According to PBEsol on r2SCAN+rVV10 geometries, a short-circuited RuAl(110)/Hf0.5Zr0.5O2(001)/RuAl(110) capacitor with a ferroelectric Pca2_1 film (8 cation planes thick, ordered alloy, CsCl-type RuAl strained to fit the film, abrupt single-domain model, polarization counted from cubic fluorite, with 1/2 O removed for each outermost cation at its top interface, polarized away from the top interface) (remark: not checked against measurements; includes any change in the interface's reconstruction) has a reduction energy of the stoichiometric interface (relative to O2 at 0 K, uncorrected) of 3.61 eV per O removed.